Relaxed structures from a DFT study of Zn on Si's site in SiC (P63mc)

They can include metastable forms and reference structures, such as a clean host or a free molecule. Learned potentials proposed many of the starting structures, and made any amorphous part.

A periodic cell (C48Si47Zn, charge +2, net moment 2 μB), relaxed in DD-RSH-CAM:
96
Lattice="0 0 10.0772 9.2335 5.3309 0 0 10.6619 0" pbc="T T T"
C 1.69 2.757 1.82
C 7.533 8.093 1.816
C -0.001 10.481 1.816
C 4.624 2.671 1.882
C 0 5.338 1.884
C 3.084 5.343 1.881
C 6.155 5.334 1.885
C 1.536 7.989 1.879
C 4.596 8.006 1.881
C 3.081 10.664 1.884
C 6.142 10.671 1.878
C 7.688 13.31 1.881
Si 4.62 4.448 2.525
Si 1.544 4.481 2.53
Si 3.082 7.116 2.527
Si 6.128 7.103 2.53
Zn 9.231 7.111 2.514
Si 1.571 9.763 2.534
Si 4.62 9.774 2.522
Si 7.698 9.811 2.533
Si 3.109 12.428 2.531
Si 6.16 12.443 2.527
Si 9.232 12.447 2.522
Si 7.673 15.087 2.531
C 3.082 1.778 4.412
C 4.615 4.446 4.411
C 7.689 4.44 4.413
C 1.539 4.451 4.411
C 3.076 7.11 4.41
C 6.147 7.11 4.413
C 1.541 9.771 4.416
C 4.615 9.775 4.41
C 7.689 9.783 4.415
C 6.153 12.443 4.41
C 9.231 12.442 4.41
C 9.23 7.11 4.594
Si 1.563 2.684 5.046
Si 4.617 2.669 5.039
Si 3.078 5.336 5.039
Si 6.149 5.332 5.042
Si 1.536 7.991 5.039
Si 4.606 8 5.04
Si 7.66 8.016 5.048
Si 3.078 10.662 5.042
Si 6.146 10.668 5.039
Si 9.23 10.668 5.04
Si 7.689 13.322 5.04
Si 9.229 15.959 5.05
C 1.545 2.672 6.936
C 4.622 2.67 6.921
C 0.001 5.336 6.921
C 3.081 5.338 6.92
C 6.154 5.333 6.924
C 1.541 7.995 6.921
C 4.613 8.001 6.923
C 7.689 8.004 6.936
C 0.001 10.658 6.937
C 3.08 10.665 6.922
C 6.153 10.669 6.921
C 7.694 13.327 6.922
Si 3.089 3.564 7.548
Si 7.687 6.219 7.549
Si 6.14 8.895 7.55
Si 6.154 3.555 7.557
Si 1.537 6.22 7.555
Si 4.614 6.224 7.556
Si 3.072 8.888 7.555
Si 9.23 8.895 7.55
Si 1.543 11.548 7.551
Si 7.691 11.549 7.554
Si 4.613 11.555 7.556
Si 9.231 14.203 7.551
C 1.545 0.895 9.444
C 0.006 3.561 9.444
C 3.096 3.568 9.437
C 6.16 3.559 9.449
C 1.541 6.221 9.447
C 4.621 6.226 9.448
C 7.695 6.223 9.444
C 0 8.872 9.439
C 3.076 8.89 9.447
C 6.141 8.897 9.438
C 4.615 11.557 9.447
C 7.695 11.551 9.446
Si 1.552 2.676 10.034
Si 7.697 8.007 10.036
Si 0.008 10.663 10.036
Si 4.625 2.67 10.073
Si 0.004 5.34 10.073
Si 3.084 5.342 10.073
Si 6.159 5.336 10.074
Si 1.546 7.998 10.071
Si 4.614 8.002 10.073
Si 3.085 10.666 10.073
Si 6.158 10.672 10.07
Si 7.696 13.326 10.073
